Calculations on a Pt dopant on an Y site in tetragonal yttrium vanadate [I41/amd] (1 in 6) with mBEEF yield a total spin moment ms of the cell of 1 μ_B and a largest local magnetic moment (spin contribution) of 0.590 μ_B. Calculations on the neutral Ni vacancy in tetragonal MgNi4P2 [P42/mnm] (28-atom cell, from the pure elements) with hybrid DFT (HSE06) (remark: doubtful: it includes the strain energy of another functional's geometry) yield an E_form of 1.38 eV. With DFT (PBEsol), we obtain for monoclinic LaScPd5PtSi [Cm] a DOS within ~0.4 eV of EF of 0.371 states/eV per atom. Calculations on monoclinic ordered W0.5Mo0.5S0.5Se1.5 [P21/m] with MACE-MPA-0+D3(BJ) (machine-learned potential) yield a bulk elastic modulus of 58 GPa. With DFT (r2SCAN), we obtain for the (100) surface of tetragonal tricopper germanide [I4/mmm] (7.3 Å film) a mean nearest-neighbor separation of 2.496 angstrom, a film thickness measured between the outermost atomic centers of 5.653 angstrom and a separation of the closest pair of atoms of 2.433 angstrom. Calculations on a 2D slab of rhombohedral niobium(IV) sulfide [R-3m] (1 layer) with r²SCAN+D3(BJ) yield a mean nearest-neighbor separation of 2.474 angstrom, a thickness between the outermost atoms of 3.047 angstrom and an a-axis length of 3.377 angstrom. Calculations on monoclinic Ba3Ti3PO8 [Cm] (close pair) with r²SCAN+SOC yield a calculated largest gap near EF of 0.465 eV and a calculated occupied-unoccupied gap of 0.465 eV. Calculations on the (001) surface of tetragonal Al2MoO6 [P42/mnm] (17.1 Å film) with r²SCAN-L (remark: doubtful: it includes the strain energy of another functional's geometry) yield a surface energy σ of 1.48 J/m2. With DFT (PBEsol), we obtain for rhombohedral La2YGa6 [R-3m] a DOS within ~0.4 eV of EF of 0.533 states/eV per atom, a VRH shear modulus G of 56.14 GPa, an isotropic Young's modulus in the Voigt–Reuss–Hill (VRH) scheme of 135.3 GPa, a maximum phonon frequency at Γ (simulation cell) of 261.4 cm-1, a ΔH_mix relative to LaGa2 (P6/mmm) and YGa2 (P6/mmm) of 8.737 meV per atom and a VRH Poisson's ratio of 0.205. With MS0, we obtain for orthorhombic WPt2Si3 [Pmc21] an average volume per atom of 14.5 Å³/atom. With DFT-LDA, we obtain for Sb substituting for Sn in Mg3CdSn2O8 [C2/m] (1 in 4) (remark: doubtful: it includes the strain energy of another functional's geometry) an energy of substitution of 1.77 eV. With DFT (PBEsol), we obtain for the (110) surface of tetragonal Ag3Cu7 [P4mm] (7.7 Å film) a surface energy σ of 1.49 J/m2. With r²SCAN+rVV10, we obtain for Br substituting for Se (site 3 of 5) in NbW3Se5Te3 [P3m1] (1 in 15) a DOS within ~0.4 eV of EF of 0.408 states/eV per atom. With hybrid DFT (HSE06), we obtain for the (10-10) surface of hexagonal Ti2FeAl3 [P63/mmc] (8.7 Å film) a DOS within ~0.2 eV of EF of 0.372 states/eV per atom, a spin polarization near the Fermi level of -18.75 % and a largest local magnetic moment (spin contribution) of 2.649 μ_B. Calculations on the (010) surface of monoclinic TlNi3O6 [C2/m] (16.9 Å film) with DFT (PBEsol) yield a calculated band gap of 0.00 eV. With DFT (r2SCAN), we obtain for the (11-20) surface of rhombohedral Sr2CuGa [R3m] (8.7 Å film) a work function of 2.85 eV.